DFT results

With r2SCAN, we obtain for C at an interstitial site (Cᵢ) in monoclinic hafnium oxide (space group #14) (charge-neutral) (remark: its structure depends on the supercell's size) a dNN(C–Hf) of 2.18 Å, a radial force constant of the shortest C–Hf pair of 13.6 eV/Å², a d(C–Hf) for the 2nd closest Hf atom of 2.30 Å, a radial C–Hf force constant kr (2nd closest neighbouring Hf atom) of 7.8 eV/Å², a separation between carbon and its 4th closest neighboring oxygen atom of 2.55 Å and a spring constant along the line from carbon to the 4th closest oxygen atom of 2.1 eV/Å².